Relaxed structures from a DFT study of these cases, among others:
- the reaction 1/2 Cl2(g) → Cl(surface) on initially bare In0.5Ga0.5As(110), after adsorbing 1.4 Cl per nm²
- the reaction Cl(g) → Cl(surface) on initially bare In0.5Ga0.5As(110), after adsorbing 1.4 Cl per nm²
- the reaction HCl(g) → Cl(surface) + 1/2 H2(g) on initially bare In0.5Ga0.5As(110), after adsorbing 1.4 Cl per nm²
- the removal of one surface atom as In(g) on initially bare In0.5Ga0.5As(110), after adsorbing 1.4 Cl per nm²
- the removal of one surface atom as In(g) on bare In0.5Ga0.5As(110)
- the reaction 1/2 Cl2(g) → Cl(surface) on initially bare In0.5Ga0.5As(110), after adsorbing 2.7 Cl per nm²
- the reaction Cl(g) → Cl(surface) on initially bare In0.5Ga0.5As(110), after adsorbing 2.7 Cl per nm²
- the reaction HCl(g) → Cl(surface) + 1/2 H2(g) on initially bare In0.5Ga0.5As(110), after adsorbing 2.7 Cl per nm²

They can include metastable forms and reference structures, such as a clean host or a free molecule. Learned potentials proposed many of the starting structures, and made any amorphous part.

The starting surface (30 As, 15 Ga and 15 In atoms), relaxed in r2SCAN+rVV10 with the first 24 atoms held:
60
Lattice="10.1604 0 0 -0.0606 14.3474 0 0 0 28" pbc="T T F"
As 9.29 2.441 2
As 2.495 7.223 2.001
As 5.863 12.005 2.002
As 2.868 0.101 2.187
As 6.235 4.884 2.186
As 9.6 9.665 2.185
In 0.324 0.246 2.726
In 3.692 5.027 2.726
In 7.057 9.808 2.729
Ga 7.025 2.679 2.833
Ga 0.23 7.46 2.834
Ga 3.598 12.243 2.835
As 5.894 1.146 4.337
In 0.028 3.471 4.277
As 9.26 5.927 4.338
In 3.393 8.253 4.279
As 2.467 10.711 4.339
In 6.761 13.036 4.279
Ga 3.418 1.101 4.382
Ga 6.785 5.884 4.382
Ga -0.008 10.668 4.379
As 2.648 3.445 4.492
As 6.013 8.226 4.495
As 9.381 13.01 4.493
As 5.925 4.768 6.437
As 9.293 9.552 6.435
As 2.499 14.333 6.437
In 6.846 2.311 6.484
As 9.47 2.273 6.534
Ga 3.441 4.691 6.485
In 0.051 7.093 6.485
As 2.675 7.055 6.535
Ga 6.809 9.474 6.486
As 6.042 11.838 6.535
In 3.418 11.874 6.486
Ga 0.015 14.256 6.485
As 2.536 3.523 8.478
As 5.902 8.306 8.478
As 9.27 13.088 8.478
As 6.072 1.02 8.631
Ga 0.071 3.459 8.59
As 9.438 5.803 8.632
Ga 3.438 8.241 8.59
As 2.644 10.585 8.634
Ga 6.805 13.023 8.589
In 3.446 1.067 8.693
In 6.812 5.849 8.693
In 0.018 10.632 8.693
Ga 7.129 2.602 10.138
Ga 0.336 7.386 10.136
Ga 3.704 12.169 10.138
In 0.305 0.261 10.243
In 3.671 5.042 10.243
In 7.037 9.824 10.244
As 9.472 2.605 10.784
As 2.679 7.386 10.785
As 6.047 12.17 10.784
As 6.14 4.655 10.969
As 9.507 9.437 10.969
As 2.713 14.221 10.969

The surface at one coverage (30 As, 2 Cl, 15 Ga and 15 In atoms), relaxed in r2SCAN+rVV10 with the first 24 atoms held:
62
Lattice="10.1604 0 0 -0.0606 14.3474 0 0 0 28" pbc="T T F"
As 9.29 2.441 2
As 2.495 7.223 2.001
As 5.863 12.005 2.002
As 2.868 0.101 2.187
As 6.235 4.884 2.186
As 9.6 9.665 2.185
In 0.324 0.246 2.726
In 3.692 5.027 2.726
In 7.057 9.808 2.729
Ga 7.025 2.679 2.833
Ga 0.23 7.46 2.834
Ga 3.598 12.243 2.835
As 5.894 1.146 4.337
In 0.028 3.471 4.277
As 9.26 5.927 4.338
In 3.393 8.253 4.279
As 2.467 10.711 4.339
In 6.761 13.036 4.279
Ga 3.418 1.101 4.382
Ga 6.785 5.884 4.382
Ga -0.008 10.668 4.379
As 2.648 3.445 4.492
As 6.013 8.226 4.495
As 9.381 13.01 4.493
As 9.316 9.542 6.447
As 6.004 11.721 6.448
As 2.48 14.298 6.394
As 9.416 2.267 6.506
In 6.778 2.386 6.478
Ga 3.445 4.72 6.487
As 5.922 4.844 6.472
In 0.065 7.091 6.5
Ga 6.832 9.388 6.537
In 3.391 11.836 6.518
Ga 0.037 14.268 6.455
As 2.698 7.095 6.586
Ga 0.188 3.603 8.339
Ga 6.805 13.052 8.309
As 5.869 0.935 8.412
As 9.258 13.097 8.361
As 2.601 3.473 8.463
As 5.968 8.301 8.637
In 3.208 0.906 8.742
As 9.417 5.833 8.69
Ga 3.476 8.297 8.679
In 0.111 10.667 8.655
As 2.751 10.679 8.748
In 6.775 5.712 8.856
Cl 9.493 2.473 10.248
Ga 0.429 7.386 10.182
In 3.733 4.921 10.312
In 7.184 9.925 10.339
Ga 6.691 1.823 10.502
As 6.105 12.375 10.559
Ga 3.45 12.13 10.704
In 9.84 14.129 10.682
As 2.767 7.303 10.843
As 9.663 9.503 10.988
As 6.167 4.239 11.05
As 2.363 14.31 11.074
As 7.337 14.146 11.911
Cl 3.313 10.789 12.431

The surface at one coverage (30 As, 4 Cl, 15 Ga and 15 In atoms), relaxed in r2SCAN+rVV10 with the first 24 atoms held:
64
Lattice="10.1604 0 0 -0.0606 14.3474 0 0 0 28" pbc="T T F"
As 9.29 2.441 2
As 2.495 7.223 2.001
As 5.863 12.005 2.002
As 2.868 0.101 2.187
As 6.235 4.884 2.186
As 9.6 9.665 2.185
In 0.324 0.246 2.726
In 3.692 5.027 2.726
In 7.057 9.808 2.729
Ga 7.025 2.679 2.833
Ga 0.23 7.46 2.834
Ga 3.598 12.243 2.835
As 5.894 1.146 4.337
In 0.028 3.471 4.277
As 9.26 5.927 4.338
In 3.393 8.253 4.279
As 2.467 10.711 4.339
In 6.761 13.036 4.279
Ga 3.418 1.101 4.382
Ga 6.785 5.884 4.382
Ga -0.008 10.668 4.379
As 2.648 3.445 4.492
As 6.013 8.226 4.495
As 9.381 13.01 4.493
As 5.914 4.762 6.43
As 2.46 14.279 6.378
In 6.856 2.32 6.476
As 9.468 2.28 6.508
Ga 3.425 4.686 6.505
In 0.036 7.075 6.525
As 2.668 7.056 6.541
Ga 6.837 9.448 6.488
As 9.321 9.576 6.482
In 3.422 11.844 6.49
As 6.031 11.794 6.473
Ga -0.014 14.281 6.505
In 3.577 1.159 8.399
As 5.89 8.265 8.448
Ga 6.803 13.027 8.433
As 2.5 3.52 8.518
As 9.252 13.193 8.54
As 6.131 1.034 8.608
Ga 0.026 3.356 8.617
Ga 3.409 8.239 8.609
As 2.666 10.606 8.632
As 9.432 5.742 8.671
In 6.793 5.798 8.706
In 0.033 10.702 8.764
Ga 0.367 7.346 10.14
In 7.176 9.599 10.232
In 3.675 5.034 10.279
Ga 6.954 2.498 10.435
Cl 3.011 14.031 10.448
Ga 3.686 11.783 10.509
As 6.109 11.957 10.527
As 9.38 2.372 10.7
As 9.817 14.326 10.674
As 2.691 7.374 10.802
As 6.122 4.714 11
As 9.597 9.409 11.025
In 7.653 13.545 11.993
Cl 6.23 1.245 12.304
Cl 2.854 11.145 12.388
Cl 7.91 12.708 14.163

The surface at one coverage (30 As, 6 Cl, 15 Ga and 15 In atoms), relaxed in r2SCAN+rVV10 with the first 24 atoms held:
66
Lattice="10.1604 0 0 -0.0606 14.3474 0 0 0 28" pbc="T T F"
As 9.29 2.441 2
As 2.495 7.223 2.001
As 5.863 12.005 2.002
As 2.868 0.101 2.187
As 6.235 4.884 2.186
As 9.6 9.665 2.185
In 0.324 0.246 2.726
In 3.692 5.027 2.726
In 7.057 9.808 2.729
Ga 7.025 2.679 2.833
Ga 0.23 7.46 2.834
Ga 3.598 12.243 2.835
As 5.894 1.146 4.337
In 0.028 3.471 4.277
As 9.26 5.927 4.338
In 3.393 8.253 4.279
As 2.467 10.711 4.339
In 6.761 13.036 4.279
Ga 3.418 1.101 4.382
Ga 6.785 5.884 4.382
Ga -0.008 10.668 4.379
As 2.648 3.445 4.492
As 6.013 8.226 4.495
As 9.381 13.01 4.493
As 5.914 4.77 6.437
As 2.458 14.261 6.368
In 6.83 2.33 6.479
As 9.454 2.257 6.489
Ga 3.43 4.711 6.496
In 0.037 7.084 6.526
Ga 6.838 9.425 6.507
As 9.317 9.578 6.473
In 3.42 11.816 6.51
As 6.031 11.776 6.461
Ga -0.006 14.255 6.509
As 2.669 7.071 6.558
In 3.538 1.137 8.396
Ga 0.145 3.502 8.424
As 5.932 8.319 8.484
Ga 6.786 12.933 8.461
As 9.245 13.128 8.529
As 6.104 0.968 8.576
As 2.58 3.552 8.558
Ga 3.465 8.252 8.629
In 6.752 5.836 8.714
As 9.404 5.775 8.69
As 2.659 10.609 8.66
In 0.013 10.609 8.799
As 9.16 2.201 10.24
Ga 0.365 7.377 10.174
Ga 6.662 2.472 10.432
In 3.673 5.121 10.368
As 6.103 11.855 10.525
Cl 3.011 14.075 10.467
In 7.013 9.341 10.644
Ga 3.679 11.788 10.55
As 9.788 14.229 10.656
As 2.682 7.443 10.835
As 6.133 4.73 11.04
As 9.572 9.409 11.045
In 7.584 13.442 11.987
Cl 10.017 3.082 12.059
Cl 6.27 1.237 12.353
Cl 5.826 8.184 12.358
Cl 2.764 11.235 12.409
Cl 8.037 12.772 14.174

The surface at one coverage (30 As, 8 Cl, 15 Ga and 15 In atoms), relaxed in r2SCAN+rVV10 with the first 24 atoms held:
68
Lattice="10.1604 0 0 -0.0606 14.3474 0 0 0 28" pbc="T T F"
As 9.29 2.441 2
As 2.495 7.223 2.001
As 5.863 12.005 2.002
As 2.868 0.101 2.187
As 6.235 4.884 2.186
As 9.6 9.665 2.185
In 0.324 0.246 2.726
In 3.692 5.027 2.726
In 7.057 9.808 2.729
Ga 7.025 2.679 2.833
Ga 0.23 7.46 2.834
Ga 3.598 12.243 2.835
As 5.894 1.146 4.337
In 0.028 3.471 4.277
As 9.26 5.927 4.338
In 3.393 8.253 4.279
As 2.467 10.711 4.339
In 6.761 13.036 4.279
Ga 3.418 1.101 4.382
Ga 6.785 5.884 4.382
Ga -0.008 10.668 4.379
As 2.648 3.445 4.492
As 6.013 8.226 4.495
As 9.381 13.01 4.493
As 5.919 4.706 6.41
As 2.651 6.994 6.434
As 9.245 9.509 6.389
As 2.575 0.025 6.486
As 9.446 2.219 6.47
Ga 3.445 4.662 6.519
In 0.052 7.085 6.466
Ga 6.768 9.526 6.497
In 3.414 11.891 6.511
As 6.036 11.869 6.538
Ga 0.029 14.215 6.521
In 6.829 2.215 6.554
Ga 3.409 8.206 8.38
In 0.125 10.781 8.399
Ga 0.078 3.373 8.465
In 6.884 5.992 8.459
As 5.848 8.408 8.534
As 9.268 13.15 8.548
As 2.534 3.573 8.553
As 9.468 5.765 8.568
As 2.681 10.56 8.642
As 6.081 0.962 8.704
Ga 6.795 12.909 8.677
In 3.423 1.031 8.835
Ga 0.259 7.099 10.353
As 2.654 7.069 10.424
As 9.533 2.326 10.54
Cl 6.448 4.521 10.48
Cl 9.714 9.261 10.485
Ga 3.554 12.022 10.488
Ga 7.107 2.206 10.555
As 3.086 4.661 10.697
As 6.397 9.463 10.706
In 0.231 14.15 10.736
As 5.972 11.861 10.75
As 2.78 14.241 11.093
In 0.824 3.96 11.998
In 4.221 8.645 11.991
Cl 9.646 6.214 12.287
Cl 2.758 10.69 12.292
Cl 9.136 12.948 12.345
Cl 6.213 1.659 12.422
Cl 4.379 7.614 14.075
Cl 1.145 3.391 14.227

The surface at one coverage (30 As, 12 Cl, 15 Ga and 15 In atoms), relaxed in r2SCAN+rVV10 with the first 24 atoms held:
72
Lattice="10.1604 0 0 -0.0606 14.3474 0 0 0 28" pbc="T T F"
As 9.29 2.441 2
As 2.495 7.223 2.001
As 5.863 12.005 2.002
As 2.868 0.101 2.187
As 6.235 4.884 2.186
As 9.6 9.665 2.185
In 0.324 0.246 2.726
In 3.692 5.027 2.726
In 7.057 9.808 2.729
Ga 7.025 2.679 2.833
Ga 0.23 7.46 2.834
Ga 3.598 12.243 2.835
As 5.894 1.146 4.337
In 0.028 3.471 4.277
As 9.26 5.927 4.338
In 3.393 8.253 4.279
As 2.467 10.711 4.339
In 6.761 13.036 4.279
Ga 3.418 1.101 4.382
Ga 6.785 5.884 4.382
Ga -0.008 10.668 4.379
As 2.648 3.445 4.492
As 6.013 8.226 4.495
As 9.381 13.01 4.493
As 9.233 9.456 6.334
As 2.602 6.966 6.407
As 2.435 14.32 6.43
In 6.914 2.248 6.49
As 9.536 2.293 6.546
Ga 3.485 4.693 6.48
As 5.963 4.73 6.462
Ga 6.781 9.537 6.462
In 3.439 11.899 6.503
As 6.045 11.859 6.505
In -0.008 7.012 6.553
Ga 10.073 14.187 6.624
Ga 3.363 8.194 8.322
In 0.021 10.844 8.29
In 3.473 1.191 8.53
As 2.665 3.67 8.548
As 5.81 8.426 8.46
As 2.572 10.476 8.486
Ga 7.01 12.879 8.541
As 6.094 0.834 8.559
Ga 0.173 3.47 8.638
In 6.896 6.034 8.558
As 9.499 5.827 8.805
As 9.414 13.231 8.818
As 7.147 2.566 9.947
As 9.447 1.716 10.089
Cl 9.53 9.41 10.305
As 5.664 11.704 10.377
As 2.698 7.34 10.531
Cl 2.579 0.686 10.699
Ga 0.197 7.259 10.654
As 6.178 9.276 10.749
In 3.403 4.787 10.826
Ga 3.251 10.961 10.773
Cl 5.916 5.618 10.853
As 3.976 8.908 11.933
Cl 1.774 12.024 11.929
In 6.352 1.865 12.298
Cl 1.261 4.481 12.272
Cl 8.276 13.751 12.395
In 0.041 2.26 12.49
Cl 9.225 6.968 12.465
Ga 6.451 12.515 12.507
Cl 4.329 3.328 12.731
Cl 5.046 14.272 13.213
Cl 8.001 2.816 13.864
Cl 6.395 11.038 14.052
Cl 1.217 1.21 14.183

The surface at one coverage (30 As, 16 Cl, 15 Ga and 15 In atoms), relaxed in r2SCAN+rVV10 with the first 24 atoms held:
76
Lattice="10.1604 0 0 -0.0606 14.3474 0 0 0 28" pbc="T T F"
As 9.29 2.441 2
As 2.495 7.223 2.001
As 5.863 12.005 2.002
As 2.868 0.101 2.187
As 6.235 4.884 2.186
As 9.6 9.665 2.185
In 0.324 0.246 2.726
In 3.692 5.027 2.726
In 7.057 9.808 2.729
Ga 7.025 2.679 2.833
Ga 0.23 7.46 2.834
Ga 3.598 12.243 2.835
As 5.894 1.146 4.337
In 0.028 3.471 4.277
As 9.26 5.927 4.338
In 3.393 8.253 4.279
As 2.467 10.711 4.339
In 6.761 13.036 4.279
Ga 3.418 1.101 4.382
Ga 6.785 5.884 4.382
Ga -0.008 10.668 4.379
As 2.648 3.445 4.492
As 6.013 8.226 4.495
As 9.381 13.01 4.493
As 9.445 2.274 6.441
As 6.009 11.749 6.41
Ga -0.014 14.305 6.436
As 2.479 14.32 6.389
In 6.837 2.304 6.534
As 5.907 4.779 6.457
As 2.614 6.976 6.482
Ga 6.846 9.459 6.508
As 9.315 9.56 6.482
In 3.397 11.868 6.488
Ga 3.404 4.63 6.556
In -0.013 7.002 6.629
Ga 6.836 12.909 8.344
In 3.519 1.184 8.499
Ga 3.38 8.161 8.465
As 9.259 13.427 8.544
As 6.093 0.838 8.592
Ga 0.028 3.057 8.645
As 2.505 3.559 8.612
In 6.883 6.003 8.597
As 5.839 8.43 8.592
As 2.627 10.517 8.558
In 0.057 10.939 8.594
As 9.462 5.547 8.772
As 9.594 1.014 10.161
Cl 2.479 13.862 10.162
Cl 5.913 4.578 10.383
Cl 9.38 9.583 10.365
Ga 3.559 11.815 10.381
As 5.973 11.885 10.422
As 2.761 7.142 10.613
As 7.225 1.471 10.694
As 6.217 9.432 10.833
Ga 0.334 6.375 10.886
In 3.368 4.561 10.996
Cl 0.738 4.171 11.626
Cl 3.926 2.188 11.778
Ga 6.815 13.71 11.987
As 4.157 8.556 12.2
Cl 2.575 11.159 12.206
Cl 9.269 7.071 12.488
Cl 5.684 7.034 12.706
Cl 8.771 13.05 12.872
Cl 1.74 0.303 13.486
Cl 8.156 2.2 13.475
Cl 5.277 13.736 13.493
Cl 3.374 4.86 13.579
In 2.988 2.441 14.187
In 9.731 0.825 14.558
Cl 0.871 2.946 15.355
Cl 4.623 1.999 15.75
Cl 9.305 13.967 16.482

A gas (2 Cl and 1 In atoms, net moment 1 μB), relaxed in r2SCAN+rVV10:
3
pbc="F F F"
In -0.006 -0.225 -0.778
Cl 2.019 0.119 0.373
Cl -2.013 0.106 0.406

The surface at one coverage (30 As, 18 Cl, 15 Ga and 15 In atoms), relaxed in r2SCAN+rVV10 with the first 24 atoms held:
78
Lattice="10.1604 0 0 -0.0606 14.3474 0 0 0 28" pbc="T T F"
As 9.29 2.441 2
As 2.495 7.223 2.001
As 5.863 12.005 2.002
As 2.868 0.101 2.187
As 6.235 4.884 2.186
As 9.6 9.665 2.185
In 0.324 0.246 2.726
In 3.692 5.027 2.726
In 7.057 9.808 2.729
Ga 7.025 2.679 2.833
Ga 0.23 7.46 2.834
Ga 3.598 12.243 2.835
As 5.894 1.146 4.337
In 0.028 3.471 4.277
As 9.26 5.927 4.338
In 3.393 8.253 4.279
As 2.467 10.711 4.339
In 6.761 13.036 4.279
Ga 3.418 1.101 4.382
Ga 6.785 5.884 4.382
Ga -0.008 10.668 4.379
As 2.648 3.445 4.492
As 6.013 8.226 4.495
As 9.381 13.01 4.493
As 9.45 2.23 6.434
Ga 3.459 4.711 6.433
As 2.602 6.992 6.404
Ga 6.796 9.496 6.445
As 5.988 11.797 6.433
In 6.833 2.288 6.517
As 5.958 4.824 6.541
As 9.293 9.565 6.488
Ga 0.012 14.259 6.479
As 2.582 0.03 6.623
In -0.026 7.004 6.581
In 3.356 11.805 6.588
As 6.156 0.663 8.502
As 2.517 3.868 8.549
Ga 3.528 7.765 8.513
As 5.883 8.624 8.549
Ga 0.112 3.003 8.601
As 2.602 10.17 8.598
Ga 6.835 12.555 8.605
As 9.251 13.37 8.588
As 9.428 5.446 8.656
In 0.051 10.846 8.672
In 3.671 1.462 8.77
In 6.878 6.148 8.756
As 0.672 7.005 9.888
As 7.365 2.095 10.046
As 2.867 5.824 10.109
As 6.104 10.594 10.144
As 9.616 0.999 10.153
As 3.794 11.577 10.174
Cl 9.026 9.822 10.497
Cl 5.913 5.199 10.714
Cl 3.625 1.142 11.275
Cl 6.471 12.971 11.885
Cl 9.472 3.989 12.136
In 6.185 1.018 12.164
In 0.001 6.908 12.4
In 3.05 10.444 12.405
Cl 4.234 8.122 12.633
Cl 0.961 9.389 13.079
Cl 1.866 12.885 13.184
Cl 6.173 3.345 13.502
Cl 8.214 7.174 13.629
Cl 8.503 0.965 13.7
Ga 8.366 3.176 13.891
Cl 1.814 5.828 13.873
Cl 4.557 11.197 14.342
Cl 4.826 0.464 14.449
Ga 3.489 7.192 14.612
Ga 3.4 13.092 14.756
Cl 5.06 5.959 15.304
Cl 9.031 3.969 15.725
Cl 2.72 8.642 15.954
Cl 2.631 13.164 16.717

The surface at one coverage (30 As, 24 Cl, 15 Ga and 15 In atoms), relaxed in r2SCAN+rVV10 with the first 24 atoms held:
84
Lattice="10.1604 0 0 -0.0606 14.3474 0 0 0 28" pbc="T T F"
As 9.29 2.441 2
As 2.495 7.223 2.001
As 5.863 12.005 2.002
As 2.868 0.101 2.187
As 6.235 4.884 2.186
As 9.6 9.665 2.185
In 0.324 0.246 2.726
In 3.692 5.027 2.726
In 7.057 9.808 2.729
Ga 7.025 2.679 2.833
Ga 0.23 7.46 2.834
Ga 3.598 12.243 2.835
As 5.894 1.146 4.337
In 0.028 3.471 4.277
As 9.26 5.927 4.338
In 3.393 8.253 4.279
As 2.467 10.711 4.339
In 6.761 13.036 4.279
Ga 3.418 1.101 4.382
Ga 6.785 5.884 4.382
Ga -0.008 10.668 4.379
As 2.648 3.445 4.492
As 6.013 8.226 4.495
As 9.381 13.01 4.493
As 9.332 2.192 6.407
As 5.948 4.809 6.416
As 2.583 6.976 6.429
As 9.32 9.541 6.395
As 5.954 11.741 6.411
As 2.473 14.293 6.387
Ga 3.49 4.691 6.503
Ga 6.868 9.475 6.471
Ga 0.017 14.264 6.473
In 6.708 2.302 6.626
In 10.119 7.043 6.606
In 3.337 11.819 6.616
Ga 0.148 3.401 8.222
Ga 3.6 8.229 8.203
Ga 6.949 12.98 8.193
As 2.546 3.586 8.517
As 5.993 8.478 8.521
As 9.338 13.262 8.528
In 3.321 1.102 8.583
In 10.111 10.775 8.563
As 5.932 0.778 8.674
As 9.338 5.615 8.697
In 6.718 5.961 8.698
As 2.559 10.394 8.74
Cl 5.57 4.14 9.784
Cl 3.446 7.068 10.139
Cl 9.817 2.442 10.234
Cl 6.582 11.98 10.232
Cl 9.097 9.433 10.255
Cl 2.252 0.013 10.428
As 0.247 6.476 10.721
In 2.085 4.595 10.941
As 6.609 1.376 10.956
In 5.564 9.574 10.977
As 3.297 10.986 11.011
In 8.757 14.324 10.965
Cl 6.927 6.718 11.409
Cl 9.887 12.356 12.087
As 2.113 9.177 12.307
As 5.01 14.264 12.338
Cl 4.052 5 12.578
As 8.786 6.253 12.65
Cl 1.621 2.932 12.89
Cl 8.34 4.158 12.933
Cl 7.158 9.755 12.867
Cl 3.983 8.348 13.187
Cl 9.203 0.942 13.428
Cl 6.41 13.044 13.495
Cl 4.968 1.608 13.73
Cl 1.684 10.435 14.027
Ga 0.057 13.436 14.123
Ga 2.596 4.476 14.22
Cl 1.196 6.143 14.3
Cl 2.113 13.926 14.353
Cl 6.263 6.76 14.852
Ga 7 8.777 15.103
Cl 9.101 8.744 15.488
Cl 9.161 12.409 15.63
Cl 3.427 3.798 16.021
Cl 5.731 10.154 16.091
